Computed values

ErRbO2 in R-3m, at a temperature of 600 K / DFT (r2SCAN) / Λ_median of heat-carrying phonons 9.1 nm / median vg (heat carriers) 2.5 km/s / median relaxation time of heat-carrying phonons 3.7 ps